DFT results

We ran PBE on WMoO6 (Cmcm) (-4.5% biaxial strain in the (001) plane) and found that its energy relative to the unstrained cell is 69.18 meV/atom and its mean in-plane stress, positive in tension is -18.59 GPa. We ran SevenNet-l3i5 (machine-learned potential) on KCoF3 (No. 123) (uniaxial strain ε = -3% along [100]) and found that its energy relative to the unstrained cell is 4.197 meV/atom and its uniaxial stress, positive in tension is -3.376 GPa. When Ruddlesden-Popper Sr2ZrO4 (uniaxial strain ε = -0.5% along [110]) is calculated with r²SCAN, the energy relative to the unstrained cell is 0.222 meV/atom and the uniaxial stress, positive in tension is -0.804 GPa. We ran PBE on Ga2Al2GeO8 (No. 8) ((001)-plane biaxial strain: +1.6%, cell clamped out of plane) and found that its energy relative to the unstrained cell is 6.229 meV/atom and its mean in-plane stress, positive in tension is 6.038 GPa. We ran PBEsol on delafossite CuTaN2 (No. 166) ((0001) in-plane biaxial strain of +2.4%) and found that its energy relative to the unstrained cell is 15.54 meV/atom and its mean in-plane stress, positive in tension is 8.759 GPa. We ran SevenNet-l3i5 (machine-learned potential) on HfZrTi2N4 (Pmmm) (-1.2% biaxial strain in the (100) plane) and found that its energy relative to the unstrained cell is 4.876 meV/atom and its mean in-plane stress, positive in tension is -6.025 GPa. When In2TeS (No. 46) ((001) in-plane biaxial strain of +2.4%) is calculated with PET-MAD-S 1.6 (machine-learned potential), the energy relative to the unstrained cell is 4.389 meV/atom and the mean in-plane stress, positive in tension is 0.956 GPa. We ran PBEsol on Cs3RbClI3 (No. 166) ((10-10) in-plane biaxial strain of -1%) and found that its energy relative to the unstrained cell is 0.734 meV/atom and its mean in-plane stress, positive in tension is -0.276 GPa. We ran PET-OMat-S+D3(BJ) (machine-learned potential) on Mo2SSe3 (No. 164) ((0001)-plane biaxial strain: +1.6%, cell clamped out of plane) and found that its energy relative to the unstrained cell is 6.972 meV/atom and its mean in-plane stress, positive in tension is 3.537 GPa. We ran r2SCAN+rVV10 on WMoS2Se2 (No. 156) ((0001) in-plane biaxial strain of +2%) and found that its energy relative to the unstrained cell is 12.25 meV/atom and its mean in-plane stress, positive in tension is 4.926 GPa. We ran MACE-MPA-0 (machine-learned potential) on FeGeSi (No. 69) ((001)-plane biaxial strain: +3%, cell clamped out of plane) and found that its energy relative to the unstrained cell is 21.18 meV/atom and its mean in-plane stress, positive in tension is 8.026 GPa. When Cd2SeTe (No. 160) ((0001)-plane biaxial strain: +2%, cell clamped out of plane) is calculated with PBEsol, the energy relative to the unstrained cell is 7.023 meV/atom and the mean in-plane stress, positive in tension is 1.928 GPa.